First-principles data

antifluorite diiridium phosphide, substitutional As impurity at the P site, 1 in 8 | RPBE | density of states within about 0.4 eV of the Fermi level 0.341 states/eV per atom
sodium antimonite [C2/c], (001) face, 10.9 Å film | vdW-DF-cx | electron affinity 3.01 eV
wurtzite gallium nitride [P63mc], (10-10) face, 13.8 Å film | PBE (remark: doubtful: it includes the strain energy of another functional's geometry) | surface energy 1.64 J/m2
2H-germanium, (10-10) face, 6.9 Å film, hydrogen-capped | PBEsol | distance between the film's outermost nuclei other than H 4.529 Å | shortest distance between two atoms other than H 2.443 Å
titanium trisulfide, neutral vacancy on the S sublattice (3-fold site) in a sheet, 32-atom cell | r2SCAN | height between the outermost atoms 5.675 Å | largest shift of a host atom 0.985 Å
α-silicon nitride, substitutional O impurity at the N site (site 4 of 4), 1 in 16 | r2SCAN (remark: doubtful: it includes the strain energy of another functional's geometry) | substitution energy 1.73 eV
rhombohedral bismuth [R-3m], (11-20) face, 9.2 Å film | PBE (remark: doubtful) | density of states within about 0.2 eV of the Fermi level 0.241 states/eV per atom
Na2AgAs [Cmcm] | LDA | energy of formation -0.40 eV/atom
lithium osmate [R-3c] | SevenNet-0 (machine-learned potential) | volume 10.2 Å³/atom
ordered Sn0.5Ge0.5O2 [P21/c], (001) face, 7.5 Å film | PBE | ionization energy 7.43 eV
antimony telluride [Pnma], sheet, 1 layer | r2SCAN+D3(BJ) | electron affinity 3.97 eV
WVO4 [Cmmm], (010) face, 10.3 Å film | WC | net moment 0.37 μB/atom
ordered Ga0.8Al0.2Sb [Cm], substitutional Ge impurity at the Sb site (site 3 of 5), 1 in 15 | r2SCAN | calculated widest gap near the Fermi level 0.524 eV | calculated gap between filled and empty levels 0.000 eV; vs experiment: Ga0.8Al0.2Sb (alloy, F-43m): band gap 0.94 eV (300 K, cast ingot, p-type 8.6e17 to 2.8e18 cm-3, optical)
HfSi5N8 [Pm], substitutional Bi impurity at the Si site (site 5 of 5), 1 in 15 | PET-OMat-S (machine-learned potential) | substitution energy 7.05 eV
ordered In0.2Ga0.4Al0.4As [R3m] | PET-MAD-S 1.6 (machine-learned potential) | elastic constant C44 32.42 GPa
reidite (zirconium silicate), substitutional N impurity at the O site, 12.5% N | LDA | net spin moment of the cell 1 μB | largest spin moment on one atom 0.709 μB
Ni2In3 [P-3m1], (0001) surface, 5.3 Å film | PBEsol | surface energy 1.13 J/m2
ordered GaSe0.75S0.25 [P3m1], substitutional As impurity at the S site, 1 in 4 | PBE+D3(BJ) (remark: doubtful: the moment doesn't fit the electron count, so bands are partly filled on this k-mesh) | net spin moment of the cell 0.555 μB | largest spin moment on one atom 0.047 μB
V6Bi3Sb [R3m] | MS2 | density of states within about 0.4 eV of the Fermi level 0.818 states/eV per atom
NaZn4As3 [R-3m], substitutional Li impurity at the Zn site (4-fold site), 6.25% Li | r2SCAN (remark: doubtful) | density of states within about 0.4 eV of the Fermi level 0.115 states/eV per atom
CuInSSe [R3m], (11-20) surface, 4.0 Å film | PBE | mean distance to the nearest neighbour 2.360 Å | distance between the film's outermost nuclei 2.469 Å | shortest distance between two atoms 2.208 Å
silver indium telluride [R3m], (11-20) face, 4.7 Å film | PBE | ionization energy 5.39 eV
Ti2AlN MAX phase, neutral Al antisite on the N site, 32-atom cell | PBEsol | mean outward shift of the defect site's first shell of neighbours 0.225 Å | largest shift of a host atom 0.225 Å
In3Al2GaN6 [P31m], neutral vacancy on the In sublattice, 36-atom cell, from the pure elements | PBEsol | defect formation energy 6.14 eV